First-principles data

Compound & System & Method & Remark & Initial-state N 1s binding-energy shift caused by the defect (mean over 4 atoms 3.2 Å from the defect's centre) [eV] & Initial-state N 1s binding-energy shift caused by the defect (one atom 3.3 Å from the defect's centre) [eV] & Initial-state O 1s binding-energy shift caused by the defect (one atom 3.3 Å from the defect's centre) [eV] & Initial-state O 1s binding-energy shift caused by the defect (one atom 3.5 Å from the defect's centre) [eV] & Initial-state Al 2p binding-energy shift caused by the defect (one atom 3.6 Å from the defect's centre) [eV] \\
\hline
Al2SiO5 on GaN(0001) & N dangling bond (backed by three Ga) (charge 0; spin moment 1 μB; 1.2 Å into the GaN from the interface at the N face (000-1) of GaN; nearest its centre are N at 0.0 Å, Ga at 1.9 Å and Ga at 1.9 Å) in a stack & PBEsol on HSE06 geometries & atoms' shifts narrowly missed their lab check; one small model of the interface & -0.02 & -0.02 & -0.08 & -0.10 & -0.05 \\